## amorphous oxide of Ga and Zn in the atomic ratio 2:1, Ga atom (bonded to 5 O; to 4 O without the defect; 3.00 Å from the defect) at an O vacancy holding two H (charge 0; as two H on metals; the missing O was bonded to 2 Ga and 1 Zn; nearest metals Ga at 1.7 Å, Zn at 1.8 Å, Ga at 2.1 Å, Ga at 3.0 Å and Ga at 3.3 Å)
r2SCAN meta-GGA results
remark: such values missed their lab check; a learned potential made the glass
quadrupole coupling C_Q of ⁷¹Ga: -11.7 MHz
field-gradient asymmetry η: 0.46

## amorphous In-Ga oxide (In:Ga = 1:5), Ga atom (bonded to 4 O at 1.80 to 1.90 Å), defect-free, quenched sample 7
LAK on r2SCAN geometries results
remark: such values missed their lab check; a learned potential made the glass
quadrupole coupling C_Q of ⁷¹Ga: -19.0 MHz